DFT results

| compound | symmetry | functional | ΔH_mix relative to CoV (Pm3̄m) and CoHf (Pm3̄m) [meV per atom] | Poisson's ratio νH in the Hill approximation | longitudinal sound speed in the polycrystalline material [km/s] | transverse sound velocity vt of the polycrystalline aggregate [km/s] | Debye temperature from elastic wave velocities [K] |
|---|---|---|---|---|---|---|---|
| VHf₃Co₄ | Im3̄m | HSE06 | 13.29 | 0.234 | 4.830 | 2.846 | 376.8 |